{"formula": "ordered Zr0.5Ti0.5Si(100) slab", "sg": "Pmn21", "case": "t_film = 7.4 Å", "xc": "DFT (PBEsol)", "avg. NN distance rNN [Å]": 2.487, "film thickness (nucleus to nucleus) [Å]": 5.703, "minimum interatomic distance [Å]": 2.373}
{"formula": "α-MoTe2", "case": "two-dimensional (2D) nanosheet, 1L", "xc": "rev-vdW-DF2", "avg. NN distance rNN [Å]": 2.727, "geometric thickness (center to center of the outermost atoms) [Å]": 3.622, "lattice parameter along the a axis [Å]": 3.532}
{"formula": "NiPtCo(100) slab", "sg": "P4/nmm", "case": "t_film = 6.6 Å", "xc": "DFT (PBEsol)", "avg. NN distance rNN [Å]": 2.414, "film thickness (nucleus to nucleus) [Å]": 5.204, "minimum interatomic distance [Å]": 2.308}
{"formula": "Al3P2As(11-20) slab", "sg": "P3m1", "case": "t_film = 3.9 Å", "xc": "DFT (PBEsol)", "avg. NN distance rNN [Å]": 2.317, "film thickness (nucleus to nucleus) [Å]": 2.591, "minimum interatomic distance [Å]": 2.294}
{"formula": "NbTa2CN2(010) slab", "sg": "Amm2", "case": "t_film = 9.1 Å", "xc": "DFT-LDA", "avg. NN distance rNN [Å]": 2.040, "film thickness (nucleus to nucleus) [Å]": 8.118, "minimum interatomic distance [Å]": 1.973}
{"formula": "Nb2C", "case": "(10-10) film, about 11 Å thick, with Ti for the outermost Nb", "xc": "DFT (PBE)", "avg. NN distance rNN [Å]": 2.151, "geometric thickness (center to center of the outermost atoms) [Å]": 9.369, "distance from a substituent to the closest unsubstituted atom of the slab [Å]": 2.069}
{"formula": "In2Ga2Te2SeS", "case": "sheet", "xc": "DFT (PBE)", "avg. NN distance rNN [Å]": 2.548, "geometric thickness (center to center of the outermost atoms) [Å]": 5.470, "lattice parameter along the a axis [Å]": 4.064, "b [Å]": 7.006, "mean bond length at the In site for 4-fold coordination [Å]": 2.721, "mean bond length at the Ga site for 4-fold coordination [Å]": 2.598}
{"formula": "NbTiC2(11-20) slab", "sg": "R-3m", "case": "t_film = 7.7 Å", "xc": "DFT (PBEsol)", "avg. NN distance rNN [Å]": 2.109, "film thickness (nucleus to nucleus) [Å]": 6.158, "minimum interatomic distance [Å]": 2.030}
{"formula": "Hg2CdSe3(11-20) slab", "sg": "P3m1", "case": "t_film = 4.3 Å", "xc": "DFT (PBEsol)", "avg. NN distance rNN [Å]": 2.572, "film thickness (nucleus to nucleus) [Å]": 2.641, "minimum interatomic distance [Å]": 2.568}
{"formula": "NiRuGe2(001) slab", "sg": "P21/m", "case": "t_film = 18.9 Å", "xc": "DFT (PBEsol)", "avg. NN distance rNN [Å]": 2.380, "film thickness (nucleus to nucleus) [Å]": 17.95, "minimum interatomic distance [Å]": 2.325}
{"formula": "InAlB2Sb4", "sg": "Cm", "case": "(010) surface, 4.0 Å film", "xc": "DFT (PBEsol)", "avg. NN distance rNN [Å]": 2.330, "film thickness (nucleus to nucleus) [Å]": 3.087, "minimum interatomic distance [Å]": 2.183}
{"formula": "CoPdNi", "sg": "P3m1", "case": "(11-20) surface, 7.8 Å film", "xc": "DFT (PBEsol)", "avg. NN distance rNN [Å]": 2.398, "film thickness (nucleus to nucleus) [Å]": 6.758, "minimum interatomic distance [Å]": 2.319}
{"formula": "InAl5P6(010) slab", "sg": "Cm", "case": "t_film = 17.6 Å", "xc": "DFT (PBEsol)", "avg. NN distance rNN [Å]": 2.368, "film thickness (nucleus to nucleus) [Å]": 16.40, "minimum interatomic distance [Å]": 2.329}
{"formula": "ordered In0.5Al0.5N(11-20) slab", "sg": "P3m1", "case": "t_film = 8.3 Å", "xc": "DFT (PBE)", "avg. NN distance rNN [Å]": 1.933, "film thickness (nucleus to nucleus) [Å]": 7.064, "minimum interatomic distance [Å]": 1.823}
{"formula": "wurtzite MgSe", "sg": "P63mc", "case": "(11-20) surface, 8.4 Å film", "xc": "r2SCAN meta-GGA", "avg. NN distance rNN [Å]": 2.511, "film thickness (nucleus to nucleus) [Å]": 6.621, "minimum interatomic distance [Å]": 2.485}
{"formula": "Mo2W(010) slab", "sg": "C2/m", "case": "t_film = 6.6 Å", "xc": "DFT (PBEsol)", "avg. NN distance rNN [Å]": 2.652, "film thickness (nucleus to nucleus) [Å]": 4.301, "minimum interatomic distance [Å]": 2.647}